Calculations on the encounter complex in the gas-phase protolytic reaction of TaI5 with CH3OH yielding Ta(CH3O)I4 and HI (singlet) with PW6B95-D3(BJ)//ωB97X-D3(BJ) (remark: not checked against measurements) yield an enthalpy at 298 K relative to the separated reactants of -74.5 kJ/mol.

With PBE0-D3(BJ)//ωB97X-D3(BJ), we obtain for an intermediate of the gas-phase oxidative addition IrCl(CO)2 + H2 → IrH2Cl(CO)2 (singlet, with both the old and the new bonds) (remark: not checked against measurements) an enthalpy at 298 K relative to the separated reactants of -42.5 kJ/mol.

Calculations on the reactant complex of the gas-phase abstraction Pt(MeCp)(CH3)3 + CH3 → Pt(MeCp)(CH2)(CH3)2 + CH4 (doublet) with ωB97M-V//ωB97X-D3(BJ) (remark: not checked against measurements) yield an enthalpy at 298 K relative to the separated reactants of -3.8 kJ/mol.

Calculations on the product complex of the gas-phase ligand exchange Al(CH3)2Cl + SiH2Cl2 → AlH(CH3)Cl + SiHCl2CH3 (singlet) with ωB97M-V//ωB97X-D3(BJ) (remark: not checked against measurements) yield an enthalpy at 298 K relative to the separated reactants of -49.3 kJ/mol.

With r2SCAN-D4//ωB97X-D3(BJ), we obtain for an intermediate of the gas-phase reaction MoCl5 + Si(NH2)3 → MoCl4 + SiCl(NH2)3 (triplet, with both the old and the new bonds, off the path; second reactant: a molecular model of a K centre, which is a threefold Si with an unpaired electron; surface modeled: silicon nitride) (remark: not checked against measurements) an enthalpy at 298 K relative to the separated reactants of -255.0 kJ/mol.

Calculations on the product complex of the gas-phase protolysis Mo(CH2CHCH2)Cp(CO)2 + HI → Mo(CH2CHCH2)I(CO)2 + CpH (singlet) with PW6B95-D3(BJ)//ωB97X-D3(BJ) (remark: not checked against measurements) yield an enthalpy at 298 K relative to the separated reactants of 9.1 kJ/mol.

With ωB97M-V//ωB97X-D3(BJ), we obtain for the reactant complex of the gas-phase silylation YCl3 + SiH4 → Y(SiH3)Cl2 + HCl (singlet) (remark: not checked against measurements) an enthalpy at 298 K relative to the separated reactants of -35.4 kJ/mol.

With PBE0-D3(BJ)//ωB97X-D3(BJ), we obtain for the product adduct of the vapor-phase abstraction step NbF5 + H → NbF4 + HF (doublet) (remark: not checked against measurements) an enthalpy at 298 K relative to the separated reactants of -76.5 kJ/mol.